Calculations on SrAuSb (P6$_3$/mmc) with GGA-PBEsol yield a lowest q = 0 optical phonon frequency ν$_{opt}$ (minus sign if imaginary) of 20.27 cm^-1.